PBEsol predicts that InTlSe in C2/m has a near-Fermi-level density of states (DOS, window half-width ≈ 0.2 eV) of 0.235 states/eV per atom.
PBEsol gives Ag substituting for Pt in Nb2Mn3Pt in R-3m (1 in 4) an energy of substitution of 2.4 eV.
r2SCAN+D3(BJ) gives a two-dimensional (2D) nanosheet of InSb₅Te₉ in Cm (number of layers: 2) (remark: doubtful) an electron affinity χ of 4.7 eV.
vdW-DF3-opt1 predicts that the AlNi₂P (010) surface in P2₁/c (film 8.2 angstroms in thickness) has a near-Fermi-level density of states (DOS, window half-width ≈ 0.2 eV) of 0.529 states/eV per atom.
HSE06 predicts that the Mgᵢ[0] defect in Zn₄YMg in P6/mmm (supercell size: 36 atoms) has a near-Fermi-level density of states (DOS, window half-width ≈ 0.4 eV) of 0.390 states/eV per atom.
PET-OMat-S (machine-learned potential) predicts that the Vac_{P}[0] defect (site 1 of 3) in ordered In₀.₅Al₀.₅BP₂ in Pmm2 (vs. pure elements, 32 atoms/cell) has a formation enthalpy of 2.1 eV.
BEEF-vdW gives Ag substituting for Rh in Fe5RhPt2 in I4/mmm (1 in 4) (remark: doubtful: it includes the strain energy of another functional's geometry) an energy of substitution of 0.9 eV.
r2SCAN+D3(BJ) predicts that Ge substituting for Se in 2H-NbSe2 in P63/mmc (1 in 16) has a lattice parameter a of 3.432 Å, a c-axis lattice parameter of 12.80 Å, an average distance from the impurity site to the 3 nearest atoms of 2.550 Å and a change in average atomic volume of -2.210 %.
MGGAC predicts that AlGa₂AsSe₃ in Cm has an electron band mass of 0.19 m_0.
rev-vdW-DF2 predicts that the Mg_{Pt}[0] defect (site 2 of 4) in Al₂Pt₉Mg in P4/mmm (supercell size: 48 atoms) has a near-Fermi-level density of states (DOS, window half-width ≈ 0.4 eV) of 0.604 states/eV per atom.
HSE06 gives the MgBaO₂ (001) surface in Pnma (film 12.0 angstroms in thickness) a computed energy band gap of 4.2 eV.
r²SCAN gives the RhMo₂V₃ (110) surface in P4/mmm (film 8.6 angstroms in thickness) a mean nearest-neighbour distance of 2.527 Å, a film thickness (nucleus to nucleus) of 6.435 Å and a minimum interatomic distance of 2.461 Å.
HSE06 gives the Ni₂RhTe₆ (112̄0) surface in P3̄1m (film 6.7 angstroms in thickness) (remark: doubtful: it includes the strain energy of another functional's geometry) a surface energy σ of 0.6 J m⁻².
PBEsol predicts that the SnPbMgS₃ (112̄0) surface in P3m1 (film 5.9 angstroms in thickness) has an ionisation energy of 4.4 eV.
revM06 predicts that AlGaMgSe₂Te₂ in C2 has a cell volume per atom of 29 Å³ per atom.
optB88-vdW gives Al substituting for Ge (6-fold site) in Ca3Mg4Ge4 in C2/m (1 in 12) (remark: doubtful: it includes the strain energy of another functional's geometry) an energy of substitution of 1.2 eV.